First-principles data

When Nb on Hf's site next to Sr on Hf's site in monoclinic HfO2 (P21/c) (charge -2, spin 1/2, about C1 symmetry, nucleus: Nb with 7 O at 1.93 to 2.32 Å, part of the defect and with the most spin) is calculated with r2SCAN on HSE06 geometries (remark: not checked against measurements), the ⁹³Nb quadrupole coupling constant e²Qq/h is -99.5 MHz.
When the Nb_Zr–Cl_O pair in monoclinic ZrO2 (P2_1/c) (charge +1, spin 1/2, on the O site with 3 Zr at a mean 2.09 Å, about C1 symmetry, nucleus: Nb with 6 O at 2.03 to 2.20 Å and 1 Cl at 2.37 Å, part of the defect and with the most spin) is calculated with r2SCAN on HSE06 geometries (remark: not checked against measurements), the ⁹³Nb quadrupole coupling constant e²Qq/h is 67.8 MHz.
We ran PBEsol on HSE06 geometries on a Nb_C center in diamond (C) (charge 0, spin 1/2, about D2d symmetry, nucleus: Nb with 12 C at 1.89 to 2.59 Å, part of the defect and with the most spin) (remark: not checked against measurements) and found that its ⁹³Nb quadrupole coupling constant e²Qq/h is -58.7 MHz.